DFT results

With r2SCAN+D3(BJ), we obtain for monoclinic Cu$_{2}$GeS$_{3}$ (space group Cc) ([001] axis strained uniaxially by -0.8%) an E$_{strained}$ − E$_{unstrained}$ of 0.353 meV per atom and an axial stress under uniaxial loading (tensile positive) of -0.786 GPa.
With r2SCAN+SOC, we obtain for palmierite-type Ba$_{3}$V$_{2}$O$_{8}$ (-1.5% equibiaxial strain in (0001), other strain components zero) an E$_{strained}$ − E$_{unstrained}$ of 3.875 meV per atom and a ⟨σ$_{∥}$⟩ (tension positive) of -2.706 GPa.
Calculations on InGa2BAs4 (space group Pm) with MACE-MPA-0 (machine-learned potential) yield an average volume per atom of 22.7 Å^3/atom.
With r2SCAN+D3(BJ)-ATM, we obtain for monoclinic ZnHfS$_{2}$O (space group Cc) (remark: doubtful: the cell and its end members may not have kept one structure) an enthalpy of mixing ΔH$_{mix}$ from the R3c end members ZnHfO$_{3}$ and ZnHfS$_{3}$ of 5.289 meV per atom.
Calculations on BaSr2MgO (space group P4/mmm) with LDA yield a formation energy per atom of -1.22 eV atom⁻¹.
With PBEsol+DMFT, we obtain for orthorhombic hafnium titanium nitride Hf$_{2}$TiN (space group Immm) a long-time d-shell moment in the paramagnet (maximum over sites) of 0.096 μB, a maximum short-time (τ = 0) d-shell moment of 1.548 μB and a ratio of the quasiparticle effective mass to the band mass of 1.094.
With HSE, we obtain for tetragonal sodium mercury indium telluride Na$_{3}$Hg$_{2}$In$_{3}$Te$_{8}$ (space group P$\bar{4}$) (at 1.5 GPa) a calculated VBM–CBM gap of 1.36 eV.
With r²SCAN, we obtain for monoclinic K$_{4}$HClBr$_{2}$ (space group P2/m) (+2.25% equibiaxial strain in (001), other strain components zero) an E$_{strained}$ − E$_{unstrained}$ of 3.421 meV per atom and a ⟨σ$_{∥}$⟩ (tension positive) of 0.725 GPa.
With HSE, we obtain for NaBiHf2O6 (space group Imm2) (+2% uniaxial strain along [001]) a unit-cell parameter a of 5.732 Å, a lattice parameter b of 7.932 Å, a unit-cell edge length c of 5.877 Å, a mass per unit volume of 8.514 g/cm^3, an average nearest-neighbor distance of 2.115 Å and a shortest Bi–X distance (X in the first shell) of 2.279 Å.
With r2SCAN+rVV10, we obtain for trigonal Sn$_{2}$PtS$_{4}$Se$_{2}$ (space group P3m1) a direction-averaged hole mass m$_{h}$ (harmonic mean) of 1.244 m_0.
Calculations on tetragonal hafnium zirconium vanadium germanide HfZrV$_{2}$Ge$_{2}$ (space group P4mm) with PBEsol+DMFT yield a calculated VBM–CBM gap of 0.00 eV.
Calculations on orthorhombic francium copper sulfide FrCuS (space group Cmcm) with r²SCAN yield a wavenumber of the lowest-lying optical phonon at the Brillouin zone centre (negative if imaginary) of 26.25 cm-1, an average ε$_{∞}$ of 3.988 and an orientationally averaged refractive index in the long-wavelength limit of 1.997.
Calculations on monoclinic Cd$_{3}$Al$_{3}$Sb$_{3}$SO$_{2}$ (space group Cm) with MACE-MPA-0 (machine-learned potential) yield a formation energy per atom of -0.69 eV atom⁻¹.
Calculations on orthorhombic MnRu intermetallic (space group Pmma) with GGA-PBEsol yield an average volume per atom of 11.9 Å^3/atom.
Calculations on Fr4Au4SeS3 (space group Imm2) with GGA-PBEsol yield an average volume per atom of 34.9 Å^3/atom.
With r2SCAN+rVV10, we obtain for Fe2Ga2S5 (space group P-3m1) (+2.4% uniaxial strain along [11-20], other dimensions held) (remark: not the ground state) an average nearest-neighbor distance of 2.325 Å, a shortest Ga–X distance (X in the first shell) of 2.203 Å and a maximum first-shell Ga–neighbour separation r$_{max}$ of 2.348 Å.